We ran r2SCAN on chromium dinitride (CrN₂) [P6₃/mmc, #194] and found that its E_f is -0.34 eV per atom.

We ran r2SCAN+rVV10 on BaSiN2 [Cmce] and found that its G-modulus is 42 GPa and its tensile modulus is 111 GPa.

When ScIn3N4 [Cm] (temperature: 300, mass of: Sc, mass: 114.8) is calculated with Boltzmann equation in r2SCAN, with Sc's mass set to 114.8, the orientation-averaged phonon thermal conductivity at 300 K from the Boltzmann transport equation using r²SCAN and a modified mass for one element is 77.13 W m⁻¹ K⁻¹, the maximum directional κL at 300 K from the r2SCAN phonon Boltzmann transport equation with one element's mass modified is 82.95 W m⁻¹ K⁻¹, the smallest principal component of the lattice thermal conductivity tensor at 300 K from the Boltzmann transport equation with r²SCAN and a modified mass for one element is 73.26 W m⁻¹ K⁻¹, the ratio of maximum to minimum directional lattice thermal conductivity at 300 K from the Boltzmann transport equation with r2SCAN and an altered atomic mass for one element is 1.13, the r2SCAN BTE isotope-pure κph at T = 300 K, averaged over directions, with one element assigned a different mass is 77.55 W m⁻¹ K⁻¹ and the average frequency-normalised phonon broadening at 300 K from Boltzmann transport in r2SCAN with a modified mass for one element is 0.30 %.

When In₉Cd₄Ca₁₁ [Cmmm, #65] is calculated with r2SCAN, the E_f is -0.49 eV per atom.

When ordered W₀.₈₇₅Mo₀.₁₂₅ [R3̄m, #166] is calculated with r2SCAN, the incompressibility is 315 GPa.

We ran strained cells' levels (r2SCAN, without spin-orbit coupling) on MgAl2GeN4 [I-42m] and found that its deformation potential E_def of the valence band is 3.0 eV.

When IrNa₄O₄ [I4/m, #87] is calculated with r2SCAN, the E_f is -1.44 eV per atom.

We ran r2SCAN on AlPdSc₂ [P4/mmm, #123] and found that its current spin polarisation (positive for majority spin) is 0.00 %, its min. plasma freq. over all directions is 3.64 eV, its highest Drude plasma frequency along any direction is 4.28 eV, its ρλ is 16.6 10⁻¹⁶ Ω m², its ρ × λ (best axis) is 15.0 10⁻¹⁶ Ω m² and its ρ0λ along the worst transport axis is 21.3 10⁻¹⁶ Ω m².